Computed values

According to the study of adsorption in HSE06+D4 (starting from r2SCAN's structures), the (011) surface of MgNiTi3SnO10 [P2/m] (slab: large) has an adsorption energy ΔE_O calculated with HSE06+D4 of 3.02 eV.

At the HSE06 level, ordered CaGa1.75Al0.25O4 [Pm] shows a calculated energy gap of 5.3 eV.

At the r2SCAN+rVV10 level, Na2Hg3In [P-6m2] shows a compression modulus of 36 GPa.

At the LDA level, V4Pd2C3 [P-3m1] shows a total magnetic moment per atom of 0.0 μ_B/atom.

According to r2SCAN+rVV10, the (103) surface of LiCu2TaTe4 [P-42m] (remark: perhaps lowered by a distortion) has a surface energy γ of 0.5 J/m².

According to r2SCAN, KNbO2 [P63/mmc] has a compression modulus of 149 GPa.

At the r2SCAN level, SrLa3Sc2Ir2O12 [P1] shows a V/N of 13 Å^3/atom.

According to r2SCAN, SrLaPt6P2 [P-4m2] has a ρ of 13.08 g/cm³, an E_hull (compound itself excluded from the hull) of -6 meV per atom, a cohesive energy per atom of 5.70 eV/atom and a DOS at the Fermi level of 0.42 per eV per atom.

According to RPBE, the (101) surface of CoNi2Bi2S2 [I2_12_12_1] has an E_ads(H) from RPBE of -0.40 eV.

According to r2SCAN, LiAlP2Se6 [P-31c] has a formation energy of -0.6 eV/atom.

According to r2SCAN+U, Ba7Fe8PdAs16O44 [Pm] has a ρ of 4.62 g/cm³ and an E_hull (compound itself excluded from the hull) of 26 meV per atom.

At the r2SCAN level, Ca2GdTaO6 [P2_1] shows a compression modulus of 142 GPa.

According to r2SCAN+rVV10, K2SnSe2S [C2/m] has a hole polaron level above the VBM of 1.70 eV and a hole self-trapping energy of 0.55 eV.

According to r2SCAN+rVV10, the (110) surface of Ni9As8 [Fm-3m] (NM calculation) has a work function φ of 4.7 eV.

According to r2SCAN, interstitial He in Al8CO4N4 [P63mc] has an Eb of one added He atom of -1.93 eV, a relaxation volume of one He interstitial of 3.9 Å3 and a change in total magnetization of the cell upon insertion of one He atom of 0.00 μB.

According to HSE06 with spin-orbit coupling where it matters, at 300 K, MgZn2BeTe4 [I-42m] has a hole density-of-states effective mass (HSE06) of 0.74 m₀.